Simulation summary

BeCd₂ZnS₄ [R3m, rhombohedral]
functional: HISS
calculated smallest direct gap: 3.072 eV

Ba₂MgN₆C₆O₆ [R-3, rhombohedral]
functional: r²SCAN
remark: without LO-TO splitting
highest zone-center phonon: 1571 cm-1

Ga₃AlBAs₅ [R3m, rhombohedral]
functional: PET-MAD-S 1.6 (machine-learned potential)
lowest optical phonon at the zone centre (negative if imaginary): 50.65 cm⁻¹

LiSc₂AuO₂Te₂ [P-4m2, tetragonal]
functional: GGA-PBEsol
elastic constant C33: 123.1 GPa
elastic constant C44: 20.26 GPa
Poisson's ratio (Hill average): 0.324
longitudinal speed of sound in a polycrystal: 4.229 km/s
transverse speed of sound in a polycrystal: 2.159 km/s
elastic Debye temperature: 278.0 K